Calculations on Cs<sub>6</sub>Tl<sub>3</sub>Ti<sub>3</sub>Br<sub>16</sub>Cl<sub>2</sub> in Cm, #8 (near configuration) with PBEsol yield a total spin magnetic moment of the cell of 3 μB, a maximum local spin moment of 0.875 μB and a defect pairing energy (negative when pairing is favourable) of 0.021 eV.
Calculations on FrLuS<sub>2</sub> in P6<sub>3</sub>/mmc, #194 with HSE06 yield a calculated direct band gap of 3.303 eV.
With PBEsol, we obtain for a (11-20)-oriented surface of PtPdSi<sub>4</sub> in R-3m, #166 (8.2-Å-thick slab) an electron work function of 4.71 eV.
Calculations on CaLa<sub>2</sub>ThN<sub>4</sub> in I4/mmm, #139 with r2SCAN yield a directionally averaged hole effective mass (harmonic mean) of 0.609 m_0.
Calculations on the point defect Ge<sub>O</sub> in hafnium(IV) silicate in I4<sub>1</sub>/amd, #141 (1 of 24 replaced) with r2SCAN yield an a-axis lattice constant of 6.627 Å, a c of 6.118 Å, a mean separation between the doped site and its nearest neighbour (NN) of 2.092 Å and an atomic volume change ΔΩ/Ω<sub>0</sub> of 4.666 %.
Calculations on a neutral Zn vacancy in CaZn2P2 in P-3m1 (30-atom cell) with WC yield a calculated width of the largest electronic gap close to E<sub>F</sub> of 0.766 eV and a calculated E<sub>gap</sub> (HOMO-LUMO) of 0.000 eV.
With r2SCAN, we obtain for manganese gallium sulfide in R3m, #160 a net spin moment of 0.65 μB per atom.
Calculations on the point defect W<sub>Nb</sub> in NbAsTe in C2/m, #12 (1 of 10 replaced) with HSE06 yield a substitutional energy of 2.27 eV.
Calculations on the point defect Al<sub>Mn</sub> (site 2 of 2) in alpha-manganese(II) molybdate (12.5% Al substitution) with PBEsol (remark: not the ground state) yield a calculated width of the largest electronic gap close to E<sub>F</sub> of 0.622 eV and a calculated E<sub>gap</sub> (HOMO-LUMO) of 0.000 eV.
Calculations on monoclinic Hg₄Zn₆SeSTe₈ in Cm with PET-MAD-S 1.6 (machine-learned potential) yield a formation energy per atom of -0.45 eV/atom.
Calculations on the point defect Zr<sub>W</sub> in C14 Be<sub>2</sub>W (1 of 12 replaced) with revTPSS (remark: doubtful: it includes the strain energy of another functional's geometry) yield a substitutional energy of 1.35 eV.
With HSE06, we obtain for a (110)-oriented surface of FeAuZn in P4/nmm, #129 (8.3-Å-thick slab) an electron work function of 4.66 eV.
With PBEsol, we obtain for the point defect Ag<sub>Cu</sub> in Mg<sub>4</sub>AuCu in I422, #97 (1 of 4 replaced) a N(E) within ~0.4 eV of E<sub>F</sub> of 0.360 states/eV per atom.
With HSE06, we obtain for AuAg<sub>2</sub>In<sub>2</sub> in Fmm2, #42 a N(E) within ~0.4 eV of E<sub>F</sub> of 0.263 states/eV per atom.
Calculations on the (10-10) surface of Sc2Ir3Ga in P-3m1 (3.8 Å film) with r2SCAN yield a surface energy of 2.15 J/m².
With r2SCAN, we obtain for a (10-10)-oriented surface of La<sub>3</sub>ZnAl<sub>3</sub>Si<sub>2</sub> in P-62m, #189 (18.7-Å-thick slab) a surface energy of 1.00 J/m².